* Mo1 Si2 Zr3 (Fmm2, #42): MACE-MPA-0 (machine-learned potential) bulk modulus 137 GPa
* Al1 Au2 Mg1 (Cm, #8): PBEsol volume 17 Å³/atom
* La1 Se2 (Immm, #71), (010) plane strained biaxially by +2.25%, remaining dimensions unchanged: MACE-MPA-0 (machine-learned potential) energy relative to the unstrained cell 7.169 meV/atom, mean in-plane stress, positive in tension 1.634 GPa
* Ba2 Ir1 O4 (I4/mmm, #139), -1% biaxial strain parallel to (110): SG4 density of states within about 0.2 eV of the Fermi level 0.517 states/eV per atom, energy relative to the unstrained cell 2.238 meV/atom, mean in-plane stress, positive in tension -2.234 GPa